formula, space group, theory, calculated band gap [eV]
LaCoSn₆ intermetallic, "P4/mmm, #123", DFT (LDA), 0.00
Sc₄Sb₂BiP, "P-3m1, #164", HISS, 0.00